formula & symmetry & case & method & remark & result \\
\hline
tetragonal URuIn$_5$ intermetallic & P4/mmm, no. 123 & - & DFT (PBEsol) & not the ground state; without LO-TO splitting & highest phonon wavenumber at q = 0 (without LO–TO splitting) 211 cm-1 \\
trigonal I1 K1 Ni1 O6 & P312, no. 149 & under uniaxial strain of +2.4% in the [0001] direction, other dimensions fixed & RS-DDH & - & strong-absorption edge at α = 10 × 10⁴ cm⁻¹ 3.728 eV; optical reflectance for 589 nm light 12.77 %; refractive index at 589 nm 2.112; imaginary part of the refractive index at 589 nm 0.000; refractive index at 193 nm 1.761; imaginary part of the refractive index at 193 nm 0.879 \\
USbS & P4/nmm & - & DFT (PBEsol) & - & volume per atom 22 Å3/atom \\
orthorhombic C1 N4 Si2 & Aea2, no. 41 & -1.5% (010) biaxial strain & DD-r2SCANH & - & theoretical direct gap E$_g$,dir 7.291 eV \\
trigonal ordered In$_{0.25}$Ga$_{0.75}$P & P3m1, no. 156 & - & r2SCAN+rVV10 & - & hole conductivity effective mass (directional harmonic mean) 0.302 m_e \\
tetragonal Cl4 Cs1 H2 Rb1 & I422, no. 97 & pressure: 1.5 GPa & BEEF-vdW & - & CBM effective mass 0.46 m_e \\
monoclinic Mg$_3$Y$_2$CuAu intermetallic & C2, no. 5 & chemically ordered, Amm2 & DFT (PBEsol) & - & volume per atom 23 Å3/atom \\
tetragonal Ge1 P4 Pb1 Zn2 & I$\bar{4}$, no. 82 & - & SevenNet-0 (machine-learned potential) & - & volume per atom 23 Å3/atom \\